Simulation summary

copper gallium sulfide in No. 156 by DFT-LDA → density of states within about 0.2 eV of the Fermi level 0.104 states/eV per atom
wurtzite silicon carbide, started as wurtzite by DFT-LDA → theoretical band gap 2.2 eV [lab value: band gap 3.3 eV (2H, 298 K, indirect, approximate)]